[DFT-HSE06] tetragonal rutile SnO2, vacancy–H complex (v_Sn–H_i) (remark: the host may rearrange around v_Sn–H_i(0); v_Sn–H_i can rearrange into a lower defect): (0/-2) level relative to the valence band maximum = 1.89 eV, (0/-2) level's depth below the conduction band minimum = 0.95 eV
[DFT-r2SCAN] cubic C (Fd-3m), Al–As complex (Al_C–As_C) (remark: at or just beyond a band edge in HSE06): (0/-2) level relative to the valence band maximum = 4.73 eV
[r²SCAN+rVV10 with HSE06 band edges] monoclinic BS2 (P2_1/c), F incorporated on the S sublattice (F_S), site 4e at 0.39 0.74 0.78: (0/-1) level relative to the valence band maximum = 1.79 eV, (0/-1) level's depth below the conduction band minimum = 1.48 eV
[r²SCAN with HSE06 band edges] monoclinic Cu2GaAlSe2S2 (C2), Mg incorporated on the Cu sublattice (Mg_Cu), site 2a at 0 0 0 (remark: further charges may be stable): (+1/-1) level relative to the valence band maximum = 2.10 eV, (+1/-1) level's depth below the conduction band minimum = 0.07 eV
[r²SCAN with HSE06 band edges] Nb2Ir2GaSb (I-42d), C on Sb's site: (0/-1) level relative to the valence band maximum = 0.01 eV, (0/-1) level's depth below the conduction band minimum = 0.97 eV
[r²SCAN with HSE06 band edges] gamma-Y2Si2O7 (P2_1/c), Cr incorporated on the Y sublattice (Cr_Y): (+2/+1) level relative to the valence band maximum = 0.55 eV, (+2/+1) level's depth below the conduction band minimum = 6.17 eV, (+1/0) level relative to the valence band maximum = 1.42 eV, (+1/0) level's depth below the conduction band minimum = 5.30 eV, (0/-1) level relative to the valence band maximum = 4.55 eV, (0/-1) level's depth below the conduction band minimum = 2.17 eV
[DFT-HSE06] SrIn2O4 (Pnma), Sr vacancy: (0/-2) level relative to the valence band maximum = 1.23 eV, (0/-2) level's depth below the conduction band minimum = 2.25 eV
[r²SCAN with HSE06 band edges] tetragonal Sr2CaBN3 (P4/mmm), C incorporated on the N sublattice (C_N), site 2h at 0.5 0.5 0.34: (0/-1) level relative to the valence band maximum = 0.00 eV, (0/-1) level's depth below the conduction band minimum = 1.70 eV
[DD-RSH-CAM] rhombohedral CdGaPS (R3m), missing S atom (v_S): (+2/0) level relative to the valence band maximum = 0.71 eV, (+2/0) level's depth below the conduction band minimum = 1.66 eV
[r²SCAN with HSE06 band edges] monoclinic Sr4Cu2O7 (P2_1/c), H interstitial (H_i): (+1/0) level relative to the valence band maximum = 1.51 eV, (+1/0) level's depth below the conduction band minimum = 0.66 eV
[r²SCAN with HSE06 band edges] WN2 (Fd-3m), S on N's site (remark: further charges may be stable): (+1/0) level relative to the valence band maximum = 1.37 eV, (+1/0) level's depth below the conduction band minimum = 0.00 eV
[DFT-HSE06] monoclinic Sr2Zn2As3 (C2/m), C incorporated on the As sublattice (C_As), site 4i at 0.11 0 0.96: (0/-1) level relative to the valence band maximum = 0.02 eV, (0/-1) level's depth below the conduction band minimum = 0.64 eV
[DD-RSH-CAM] perovskite LaLuO3, Zr incorporated on the La sublattice (Zr_La): (+1/0) level relative to the valence band maximum = 5.71 eV, (+1/0) level's depth below the conduction band minimum = 1.88 eV, (-2/-3) level relative to the valence band maximum = 6.61 eV, (-2/-3) level's depth below the conduction band minimum = 0.98 eV
[DFT-HSE06] monoclinic Ge(SO3)2 (P2_1/c), Sb incorporated on the Ge sublattice (Sb_Ge): (+1/-1) level relative to the valence band maximum = 3.11 eV, (+1/-1) level's depth below the conduction band minimum = 1.95 eV
[r²SCAN with HSE06 band edges] Sr2BN2F (Pnma), C on N's site, site 4c at 0.15 0.25 0.93: (+1/0) level relative to the valence band maximum = 0.60 eV, (+1/0) level's depth below the conduction band minimum = 3.14 eV, (0/-1) level relative to the valence band maximum = 1.66 eV, (0/-1) level's depth below the conduction band minimum = 2.08 eV
[DFT-HSE06] perovskite BaZrS3 (Pnma), missing S atom (v_S), site 4c at 0.5 0.25 0.56 (remark: further charges may be stable): (+2/+1) level relative to the valence band maximum = 1.81 eV, (+2/+1) level's depth below the conduction band minimum = 0.00 eV, (+1/0) level relative to the valence band maximum = 1.81 eV, (+1/0) level's depth below the conduction band minimum = 0.00 eV